Calculated properties

At the PET-OMAD-S (machine-learned potential) level, ScTiRh (No. 129) shows a ΔEf of -0.6 eV atom⁻¹.